With HSE06 hybrid DFT, we obtain for neutral interstitial hydrogen in trigonal Pt1 Y3 Zn2 in P3̄m1 (36-atom cell, from the pure elements) (remark: doubtful: it includes the strain energy of another functional's geometry) an energy of formation of -0.16 eV.
Calculations on neutral interstitial copper in monoclinic Li4 N6 Si2 Sr3 in C2/m (45-atom cell, from the pure elements) with DFT (PBEsol) yield an energy of formation of 4.03 eV.
Calculations on neutral antisite sulfur on the selenium sublattice (site 2 of 2) in trigonal Hg4 S3 Se1 in P3m1 (48-atom cell, from the pure elements) with SG4 (remark: doubtful: it includes the strain energy of another functional's geometry) yield an energy of formation of 0.04 eV.
Calculations on a neutral vacancy on the magnesium sublattice (site 1 of 7) in orthorhombic Mg14 Ni1 Sn1 in Amm2 (32-atom cell, from the pure elements) with r2SCAN+rVV10 yield an energy of formation of 0.91 eV.
With DFT (PBEsol), we obtain for a neutral vacancy on the aluminum sublattice (next to 8 Ru) in orthorhombic Al8 Co1 Ru7 in Cmmm (32-atom cell, from the pure elements) an energy of formation of 4.60 eV.
Calculations on a neutral Co vacancy (next to 6 Co, 6 Ga and 2 Ge) in Co6Ga5Ge in Cmmm (36-atom cell, from the pure elements) with DFT (PBEsol) yield an energy of formation of 0.21 eV.
Calculations on a neutral vacancy on the nitrogen sublattice in orthorhombic Hf1 N1 Zr2 in Cmc2₁ (32-atom cell, from the pure elements) with N12 (remark: doubtful: it includes the strain energy of another functional's geometry) yield an energy of formation of 3.72 eV.
With HSE06 hybrid DFT, we obtain for a neutral vacancy on the platinum sublattice (site 1 of 3) in rhombohedral Pd3 Pt5 in R3̄m (32-atom cell, Pd-rich) (remark: doubtful: it includes the strain energy of another functional's geometry) an energy of formation of 1.20 eV.
Calculations on a neutral vacancy on the sulfur sublattice in tetragonal Ga1 In1 S2 in I4/mcm (32-atom cell, from the pure elements) with r2SCAN-L (remark: doubtful: it includes the strain energy of another functional's geometry) yield an energy of formation of 2.35 eV.
Calculations on a neutral Ca vacancy (6-fold site) in CaPdNi2 in R-3m (36-atom cell, from the pure elements) with r2SCAN+rVV10 (remark: doubtful: it includes the strain energy of another functional's geometry) yield an energy of formation of 3.81 eV.
Calculations on a neutral vacancy on the titanium sublattice in orthorhombic Al6 Cu1 Ti1 in Cmmm (32-atom cell, from the pure elements) with r2SCAN meta-GGA yield an energy of formation of 2.61 eV.
With r2SCAN meta-GGA, we obtain for a neutral vacancy on the manganese sublattice (site 1 of 2) in tetragonal Mn3 Pd12 Sb1 in P4/mmm (32-atom cell, from the pure elements) an energy of formation of 2.82 eV.